* wurtzite gallium nitride [P6$_{3}$mc], (H$_\text{i}$ + Sn$_\text{Ga}$) complex, total magnetic moment 1 μB for q = +1 and 0 μB for q = 0, metastable configuration at q = +1: DD-r2SCAN (remark: one charge is never the lowest (negative U)) mass-weighted lattice relaxation ΔQ between the +1 and 0 charge states 2.03 amu^½ Å, ΔR$_{max}$ between charge states +1 and 0 0.28 Å
* 4H-silicon carbide [P6$_{3}$mc], (V$_\text{Si}$ + Sc$_\text{Si}$) complex, Si h site and Si k site, spin polarization 2 μB at q=-1, 3 μB at q=-2, metastable atomic arrangement at q=-1: hybrid DFT (HSE06) (remark: the same atoms are lower as another defect; may be a broken-symmetry spin state; the spin is unsure; the pair isn't bound at some charges) mass-weighted lattice relaxation ΔQ between the -1 and -2 charge states 0.64 amu^½ Å, ΔR$_{max}$ between charge states -1 and -2 0.08 Å
* alpha-alumina, Na$_\text{Al}$ defect, total spin moment of 2 μB in the 0 charge state and 1 μB in the -1 charge state: DD-r2SCAN mass-weighted lattice relaxation ΔQ between the 0 and -1 charge states 1.54 amu^½ Å, ΔR$_{max}$ between charge states 0 and -1 0.15 Å
* zinc-blende gallium arsenide [F$\bar{4}$3m], (V$_\text{Ga}$ + Sn$_\text{Ga}$) complex, total spin moment of 1 μB in the -1 charge state and 0 μB in the -2 charge state: DFT (r2SCAN) (remark: depends on the cell's size) mass-weighted lattice relaxation ΔQ between the -1 and -2 charge states 2.14 amu^½ Å, ΔR$_{max}$ between charge states -1 and -2 0.12 Å
* monoclinic hafnium oxide [P2$_{1}$/c], (H$_\text{i}$ + Ta$_\text{Hf}$) complex, total magnetic moment 0 μB for q = +2 and 1 μB for q = +1, metastable configuration at q = +1: DD-r2SCAN (remark: one charge is never the lowest (negative U); the pair isn't bound at some charges) mass-weighted lattice relaxation ΔQ between the +2 and +1 charge states 1.34 amu^½ Å, ΔR$_{max}$ between charge states +2 and +1 0.12 Å